[r²SCAN+rVV10] hydroxylated (-111) surface of monoclinic ZrO2, with 4.5 bridging OH groups per nm², reaction O-H* + MoCl5 → O-MoCl4* + HCl, surface cell area 1.33 nm² (remark: this method missed its lab check on barriers; a lower path may exist): ΔE_TS (vs. separated reactants) = -2.09 eV